DFT results

At the HSE06+BSE level, CsRbP2F8 (C2) shows an EB of the lowest-lying direct exciton of 2.141 eV, a spectral position of the lowest-energy bright exciton of 3.916 eV and a n(589 nm) with excitonic effects of 1.574. According to HSE06, TiTaCu4 (Immm) has an average DOS within approximately ±0.4 eV of the Fermi level of 0.319 states/eV per atom. At the PBEsol level, MgZn3S3Se (Amm2) (remark: without LO-TO splitting) shows an ω_max(Γ) of 354 cm-1. According to r2SCAN, BaPbF2Br2 (P4mm) (remark: doubtful) has a mh* (harmonic average over directions) of 1.935 mₑ. According to r2SCAN, K2CaI3Br (Cm) has a mh* (harmonic average over directions) of 1.376 mₑ, a highest zone-center phonon frequency of the computed cell of 187.2 cm-1 and an energy of mixing ΔE_mix (reference states: K2CaBr4 and K2CaI4, both in space group C2/m) of -0.740 meV/atom. At the PBEsol level, CaCuGa2Ge (I4mm) shows an atomic volume of 18 Å³/atom. At the HSE06 level, Cu3Si (tricopper silicide) (Pm-3m) shows an atomic volume of 12 Å³/atom. At the HSE06+D3(BJ) level, NbMo3S8 (R3m) shows a calculated E_gap of 0.0 eV. According to r2SCAN, quartz (silicon dioxide) (P3221) (at 12 gigapascals) has a wavenumber of the lowest-lying optical phonon at the Brillouin zone centre (negative if imaginary) of 160.8 cm-1, an average lattice thermal conductivity at 300 K of 16.41 W m-1 K-1, a phonon thermal conductivity perpendicular to the c-axis at 300 K of 11.13 W m-1 K-1, a lattice thermal conductivity κL along c at 300 K of 26.98 W m-1 K-1 and a mean κ_lat of the monoisotopic crystal at T = 300 K of 16.48 W m-1 K-1. Experiment gives SiO2 (quartz, P3121) at ambient pressure a thermal conductivity of 7.69 W/(m K) (average over directions) and a thermal conductivity of 6.19 W/(m K) (in the basal plane, 323 K). Experiment gives SiO2 (α-quartz, P3121) at ambient pressure a thermal conductivity of 12 W/(m K) (along c, 273 K). According to vdW-DF2, Hf2N2Se (P-3m1) has a calculated minimum vertical band gap of 1.892 eV. At the MS-PBEl level, LuScTa2O8 (P2) shows an atomic volume of 12 Å³/atom. At the MACE-MPA-0 (machine-learned potential) level, ScAlWO6 (P-31c) shows a polycrystalline shear modulus in the Voigt-Reuss-Hill approximation of 83.78 GPa, a modulus of elasticity (Hill average) of 214.4 GPa, a C11 of 320.6 GPa, a C12 of 132.7 GPa, a C13 of 99.75 GPa and a C33 of 203.1 GPa.